Simulation summary

DFT (PBE) gives AlCu₂InO₄ [#10] (in the ScCu₂InO₄ lattice) a mean electron mass of 0.52 m_e.
r²SCAN+D3(BJ) predicts that WReTe₄ [#8] (P = 3 GPa) has a density of states within about 0.2 eV of the Fermi level of 0.344 states/eV per atom.